Computed values

crystal & space group & system & method & remark & result \\
\hline
NbSi$_{2}$ & P6$_{2}$22 & random vacancies on the Nb sublattice, 5.8 per 100 lattice sites, or 17% of the Nb sites & PBEsol & - & typical Nb–Nb NN distance 3.19 Å; typical distance d(Nb–Si) to the closest Si atom 2.59 Å; typical Si–Si NN distance 2.54 Å \\
Al$_{3}$Nb & I4/mmm & chemical (antisite) disorder, D022 structure, long-range order parameter 0.50, where 1 is ordered and 0 random & PBEsol & a cell changed shape, which a film might not allow & typical Nb–Nb NN distance 2.86 Å; typical distance d(Nb–Al) to the closest Al atom 2.75 Å; typical Al–Al NN distance 2.76 Å \\